CaAg2Se2 in I4/mmm
functional: MS0
threshold energy for strong absorption (10 per micrometer): 1.686 eV
R at 589 nm: 35.53 %
index of refraction at 589 nm: 3.407
absorption index k at 589 nm: 1.310
index of refraction at 193 nm: 2.056
absorption index k at 193 nm: 1.663

Mg$_{5}$CdO$_{6}$ in P-6m2, No. 187, on the lattice of Mg5ZnO6
functional: PBE0-1/3
threshold energy for strong absorption (10 per micrometer): 6.615 eV
R at 589 nm: 5.607 %
index of refraction at 589 nm: 1.621
absorption index k at 589 nm: 0.000
index of refraction at 193 nm: 1.786
absorption index k at 193 nm: 0.125

Cs$_{2}$HgTe$_{2}$ in I4/mmm, No. 139
functional: HSE06 hybrid DFT
threshold energy for strong absorption (10 per micrometer): 3.622 eV
R at 589 nm: 11.82 %
index of refraction at 589 nm: 2.048
absorption index k at 589 nm: 0.000
index of refraction at 193 nm: 1.718
absorption index k at 193 nm: 1.046

TlSb$_{2}$O$_{4}$Br in P4/mmm, No. 123
functional: GW (G0W0 from PBE)
threshold energy for strong absorption (10 per micrometer): 2.803 eV
R at 589 nm: 20.77 %
index of refraction at 589 nm: 2.675
absorption index k at 589 nm: 0.000
index of refraction at 193 nm: 2.391
absorption index k at 193 nm: 1.923

NaAgGa$_{2}$O$_{4}$ in R-3m, No. 166, 1 + 1 superlattice
functional: B3LYP
threshold energy for strong absorption (10 per micrometer): 4.659 eV
R at 589 nm: 12.70 %
index of refraction at 589 nm: 2.107
absorption index k at 589 nm: 0.000
index of refraction at 193 nm: 2.069
absorption index k at 193 nm: 1.050

GaBiTe$_{2}$ in R-3m, No. 166
functional: DFT-LDA
threshold energy for strong absorption (10 per micrometer): 0.683 eV
R at 589 nm: 77.56 %
index of refraction at 589 nm: 3.153
absorption index k at 589 nm: 6.242
index of refraction at 193 nm: 1.603
absorption index k at 193 nm: 1.928

Pb$_{6}$SiO$_{8}$ in F-43m, No. 216
functional: DD-r2SCANH
threshold energy for strong absorption (10 per micrometer): 4.606 eV
R at 589 nm: 13.04 %
index of refraction at 589 nm: 2.130
absorption index k at 589 nm: 0.000
index of refraction at 193 nm: 2.434
absorption index k at 193 nm: 1.817

NaAuF$_{2}$ in P6$_{3}$/mmc, No. 194
functional: HSE06 hybrid DFT
threshold energy for strong absorption (10 per micrometer): 3.537 eV
R at 589 nm: 11.94 %
index of refraction at 589 nm: 2.056
absorption index k at 589 nm: 0.005
index of refraction at 193 nm: 1.514
absorption index k at 193 nm: 0.798